[r2SCAN meta-GGA] Ga2AlP2Bi (I-4m2, No. 119), lattice parameters set to Ga2AlP2Sb values: ⟨d_NN⟩ = 2.424 angstrom, mean Bi-site bond distance (CN = 4) = 2.628 angstrom
[GGA-PBEsol] CeSH (P63/mmc, No. 194), lattice parameters set to CeSeH values: ⟨d_NN⟩ = 2.521 angstrom, mean S-site bond distance (CN = 12) = 2.995 angstrom
[r2SCAN meta-GGA] ScAl3N4 (Pm, No. 6), (100) biaxial strain, ε_∥ = +3%, ε_⊥ = 0: ⟨d_NN⟩ = 1.933 angstrom, shortest N–X distance (X in the first shell) = 1.881 angstrom, distance from nitrogen to the furthest atom in its first coordination sphere = 2.185 angstrom
[r2SCAN meta-GGA] CsRbNaAlH6 (F-43m, No. 216), (001) biaxial strain, ε_∥ = +1%, ε_⊥ = 0: ⟨d_NN⟩ = 2.100 angstrom, shortest Al–X distance (X in the first shell) = 1.789 angstrom, distance from aluminum to the furthest atom in its first coordination sphere = 1.791 angstrom
[r²SCAN+D3(BJ)] Y2In2Se5S (Cm, No. 8), under uniaxial strain of -4.5% in the [001] direction, other dimensions fixed: ⟨d_NN⟩ = 2.610 angstrom, shortest Se–X distance (X in the first shell) = 2.518 angstrom, distance from selenium to the furthest atom in its first coordination sphere = 2.748 angstrom
[GGA-PBEsol] TiAuAg2 (I4/mmm), on the lattice of ScAuAg2: ⟨d_NN⟩ = 2.881 angstrom, mean Ti-site bond distance (CN = 12) = 2.908 angstrom
[r2SCAN meta-GGA] ZnNiCu (Imma, No. 74), lattice parameters set to MgNiCu values: ⟨d_NN⟩ = 2.532 angstrom, mean Zn-site bond distance (CN = 16) = 2.872 angstrom
[HSE06 hybrid DFT] CdZn2SSe2 (I-4m2, No. 119), lattice parameters set to MgZn2SSe2 values: ⟨d_NN⟩ = 2.427 angstrom, mean Cd-site bond distance (CN = 4) = 2.602 angstrom
[r2SCAN meta-GGA] NbW3Al4 (Pm, No. 6), lattice parameters set to Ti3NbAl4 values: ⟨d_NN⟩ = 2.722 angstrom, mean W-site bond distance (CN = 12) = 2.842 angstrom
[r2SCAN meta-GGA] Y2Pt2Te (P-6m2), on the lattice of Y2Ni2Te: ⟨d_NN⟩ = 2.758 angstrom, mean Pt-site bond distance (CN = 3) = 2.324 angstrom
[GGA-PBEsol] Na2Sc2S3Te (C2, No. 5), lattice parameters set to Na2Al2S3Te values: ⟨d_NN⟩ = 2.488 angstrom, mean Sc-site bond distance (CN = 3) = 2.384 angstrom
[r2SCAN meta-GGA] Ag2CdSnS4 (Pm, No. 6), under uniaxial strain of +4.5% in the [100] direction, other dimensions fixed: ⟨d_NN⟩ = 2.464 angstrom, shortest S–X distance (X in the first shell) = 2.398 angstrom, distance from sulfur to the furthest atom in its first coordination sphere = 2.902 angstrom
[r²SCAN+D3(BJ)] MgTl2S4 (R-3m, No. 166), lattice parameters set to MgTl2Se4 values: ⟨d_NN⟩ = 2.546 angstrom, average S-site bond length (first coordination sphere) = 2.627 angstrom
[r2SCAN meta-GGA] Ga2O3 (R-3), on the lattice of Al2O3: ⟨d_NN⟩ = 1.839 angstrom, mean Ga-site bond distance (CN = 6) = 1.940 angstrom
[r2SCAN meta-GGA] AgSnGaF6 (P312, No. 149), (11-20) biaxial strain, ε_∥ = -3%, ε_⊥ = 0: ⟨d_NN⟩ = 1.990 angstrom, shortest Ga–X distance (X in the first shell) = 1.879 angstrom, distance from gallium to the furthest atom in its first coordination sphere = 1.902 angstrom
[r2SCAN meta-GGA] CdNiSnSe4 (I-4, No. 82), lattice parameters set to CdZnSnSe4 values: ⟨d_NN⟩ = 2.453 angstrom, mean Ni-site bond distance (CN = 4) = 2.384 angstrom
[r2SCAN meta-GGA] KNa4CuO2Se (P4/mmm, No. 123), under uniaxial strain of +3% in the [001] direction, other dimensions fixed: ⟨d_NN⟩ = 2.302 angstrom, shortest Cu–X distance (X in the first shell) = 1.796 angstrom, distance from copper to the furthest atom in its first coordination sphere = 1.796 angstrom
[r2SCAN meta-GGA] CdInAlTe4 (I-4, No. 82), lattice parameters set to ZnInAlTe4 values: ⟨d_NN⟩ = 2.670 angstrom, mean Cd-site bond distance (CN = 4) = 2.804 angstrom
[r2SCAN meta-GGA] Pb2Ge3 (R3m, No. 160), lattice parameters set to Sn2Ge3 values: ⟨d_NN⟩ = 2.549 angstrom, mean Pb-site bond distance (CN = 4) = 2.675 angstrom
[r2SCAN meta-GGA] Cu3Al5 (Fmm2, No. 42), lattice parameters set to Ag3Al5 values: ⟨d_NN⟩ = 2.715 angstrom, mean Cu-site bond distance (CN = 12) = 2.833 angstrom
[r2SCAN meta-GGA] ZnZr2N (R3m, No. 160), lattice parameters set to MgZr2N values: ⟨d_NN⟩ = 2.516 angstrom, mean Zn-site bond distance (CN = 12) = 3.250 angstrom
[r2SCAN meta-GGA] Sn7Se5Te2 (R-3m, No. 166), lattice parameters set to Pb7Se5Te2 values: ⟨d_NN⟩ = 3.127 angstrom, mean Sn-site bond distance (CN = 6) = 3.140 angstrom
[r2SCAN meta-GGA] BeZnSe2 (R3m, No. 160), under uniaxial strain of +3% in the [0001] direction, other dimensions fixed: ⟨d_NN⟩ = 2.322 angstrom, shortest Zn–X distance (X in the first shell) = 2.422 angstrom, distance from zinc to the furthest atom in its first coordination sphere = 2.487 angstrom
[r²SCAN+rVV10] GeSb2S2Te2 (R3m, No. 160), +2.4% shear deformation between [11-20] and [0001]: ⟨d_NN⟩ = 2.801 angstrom, shortest S–X distance (X in the first shell) = 2.680 angstrom, distance from sulfur to the furthest atom in its first coordination sphere = 2.912 angstrom